Simulation summary

Within DFT-PBE, YInScAlN₄ (010) [Cm, monoclinic] (film 5.3 angstroms in thickness) is found to have a surface energy per unit area of 1.22 J m-2.
The (100) surface of TiMo [Cmmm] (9.5 Å film) was studied in SevenNet-l3i5 (machine-learned potential), where its surface energy per unit area equals 2.13 J m-2.
In₂AlPAs₂ (010) [Cm, monoclinic] (film 4.1 angstroms in thickness) was studied in DFT (LDA), where its surface energy per unit area equals 0.65 J m-2.
Within PET-MAD-S 1.6 (machine-learned potential), a (100) slab of cotunnite (PbCl₂) [Pnma, orthorhombic] (film 7.5 angstroms in thickness) is found to have a surface energy per unit area of 0.47 J m-2.
eta-AuSn₄ (001) [Ccce, orthorhombic] (film 9.8 angstroms in thickness) was studied in DFT-PBE, where its surface energy per unit area equals 0.42 J m-2.
Within PET-OMat-S (machine-learned potential), MnTe₂ (001) [Fd3̄m, cubic] (film 5.5 angstroms in thickness) is found to have a surface energy per unit area of 0.28 J m-2.
Within DFT-PBEsol, Au (111) [Fm3̄m, cubic] (film 7.1 angstroms in thickness) is found to have a surface energy per unit area of 1.01 J m-2. In experiments on Au (Fm-3m), the mean surface energy is 1.35 J/m² (solid-vapor interface).
Within PET-OMAD-S (machine-learned potential), NaLaAg₂Zn₂ (010) [Cm, monoclinic] (film 9.3 angstroms in thickness) is found to have a surface energy per unit area of 0.81 J m-2.
Within DFT-PBEsol, Li₅NCl₂ (112̄0) [R3̄m, rhombohedral] (film 5.4 angstroms in thickness) is found to have a surface energy per unit area of 0.48 J m-2.
Within LAK, SnF₂ (111) [Fm3̄m, cubic] (film 16.7 angstroms in thickness) (remark: doubtful: it includes the strain energy of another functional's geometry) is found to have a surface energy per unit area of 0.10 J m-2.
Mg₂ZnSi₂ (001) [P2/c, monoclinic] (film 16.7 angstroms in thickness) was studied in PET-OMAD-S (machine-learned potential), where its surface energy per unit area equals 0.83 J m-2.
hcp Cu (101̄0) (film 6.6 angstroms in thickness) was studied in DFT-PBE (remark: doubtful: it includes the strain energy of another functional's geometry), where its surface energy per unit area equals 1.74 J m-2. When Cu (Fm-3m) is measured, the mean surface energy is 1.72 J/m² (at melting point).
Within rev-vdW-DF2, LiAuO (100) [I4/mmm, tetragonal] (film 13.8 angstroms in thickness) (remark: doubtful: it includes the strain energy of another functional's geometry) is found to have a surface energy per unit area of 1.80 J m-2.
AlB₂N₃ (100) [I4̄m2, tetragonal] (film 8.1 angstroms in thickness) was studied in LAK (remark: doubtful: it includes the strain energy of another functional's geometry), where its surface energy per unit area equals 2.06 J m-2.
Within DFT-PBE, the (10-10) surface of alpha-quartz SiO2 [P3121] (10.0 Å film) (remark: doubtful: it includes the strain energy of another functional's geometry) is found to have a surface energy per unit area of 1.98 J m-2. Experimentally, it has a surface energy of 1.03 J/m² (quartz, (10-10) face).
TiCoNiSi₆ (100) [I4mm, tetragonal] (film 5.5 angstroms in thickness) was studied in r2SCAN+rVV10 (remark: doubtful: it includes the strain energy of another functional's geometry), where its surface energy per unit area equals 1.85 J m-2.
Within DFT-r2SCAN, the (010) surface of ZrTiSi4 [Amm2] (7.2 Å film) is found to have a surface energy per unit area of 2.02 J m-2.
TiTa₂NbO₈ (010) [Imm2, orthorhombic] (film 3.4 angstroms in thickness) was studied in MACE-MPA-0 (machine-learned potential), where its surface energy per unit area equals 1.10 J m-2.
CdSb (010) [Pbca, orthorhombic] (film 12.4 angstroms in thickness) was studied in DFT (LDA) (remark: doubtful: it includes the strain energy of another functional's geometry), where its surface energy per unit area equals 0.48 J m-2.
Within MEAM (force field), L10 CoNi (110) (film 5.1 angstroms in thickness) is found to have a surface energy per unit area of 1.98 J m-2.
Within PET-MAD-S 1.6 (machine-learned potential), Cu3Ti-type Cu₃Sn (100) (film 6.4 angstroms in thickness) is found to have a surface energy per unit area of 1.06 J m-2.
δ′-Ti₂N (001) [I4₁/amd, tetragonal] (film 11.0 angstroms in thickness) was studied in DFT (LDA), where its surface energy per unit area equals 2.43 J m-2.
The (010) surface of PtCuSn2 [Pnnm] (3.6 Å film) was studied in MACE-MPA-0 (machine-learned potential), where its surface energy per unit area equals 0.67 J m-2.
SrCo₂As₂ (101) [I4/mmm, tetragonal] (film 11.1 angstroms in thickness) was studied in DFT-r2SCAN (remark: doubtful: it includes the strain energy of another functional's geometry), where its surface energy per unit area equals 1.03 J m-2.